near-interface V_O in a ZrO2/SiO2/Si(001) heterostructure, d = 1.0 Å on the amorphous ZrO2 side of interface 3 (second SiO2/ZrO2 interface), bonded to 1 Si and 2 Zr by HISS (remark: one site in one model; shallow levels aren't counted) -> thermodynamically stable charge state across the entire band gap of Si 0.00 e